| Formula | Space group | System | Functional | Remark | Result |
|---|---|---|---|---|---|
| CsKZnSn | Amm2 | - | r2SCAN+D3(BJ) | - | computed maximum bandgap in the neighbourhood of the Fermi energy 0.589 eV; computed E_LUMO − E_HOMO 0.589 eV |
| Ti2N2O | P1 | - | r2SCAN meta-GGA | - | lattice constant a 3.015 Å; b 6.808 Å; c 7.600 Å |
| Rh5CuAl4 | P4/mmm | neutral Cu-on-Rh antisite defect (next to 4 Al and 4 Cu), periodic cell with 40 atoms | vdW-DF2 | - | density of states N(E) averaged over approximately E_F ± 0.4 eV 0.291 states/eV per atom |
| silver aluminum sulfide | P3m1 | Pt replacing Al, 1 in every 9 substituted | DFT (PBEsol) | - | ΔE_sub 2.50 eV |
| Hf2Si | P-62m | - | r2SCAN meta-GGA | - | density of states N(E) averaged over approximately E_F ± 0.4 eV 0.474 states/eV per atom; Hill shear modulus 91.35 GPa; Young's modulus (Voigt–Reuss–Hill average) 226.6 GPa; elastic stiffness constant C11 272.6 GPa; elastic stiffness constant C12 82.43 GPa; elastic stiffness constant C13 98.96 GPa |
| SrSnGe | P3m1 | In replacing Sn, 1 in every 9 substituted | GAM | - | computed E_LUMO − E_HOMO 0.000 eV |
| InAl3BP5 | Cm | - | PET-OMat-S (machine-learned potential) | - | V/N 20.1 Å³ per atom |
| Y2IrSi2 | C2/m | (010) surface, 4.2 Å thin film | HSE06 hybrid DFT | doubtful: it includes the strain energy of another functional's geometry | γ_surf 1.75 J/m² |
| gadolinium tantalate | P2/c | (010) surface, 5.5 Å thin film | HISS | - | valence band maximum below the vacuum level 9.25 eV |
| W3Mo5 | Pmm2 | - | DFT (PBEsol) | - | density of states N(E) averaged over approximately E_F ± 0.4 eV 0.584 states/eV per atom; Hill shear modulus 135.9 GPa; Young's modulus (Voigt–Reuss–Hill average) 353.6 GPa; Poisson's ratio (Voigt–Reuss–Hill average) 0.301 |
| TaNb3VN5 | Amm2 | neutral N monovacancy (site 1 of 5), periodic cell with 50 atoms | r2SCAN meta-GGA | - | average outward movement of the atoms coordinating the defect site 0.047 Å; max. displacement of host atoms 0.080 Å |
| ScFe6Ga6 | C2/m | Hg replacing Ga (site 2 of 3), 1 in every 12 substituted | r2SCAN meta-GGA | - | ΔE_sub 1.45 eV |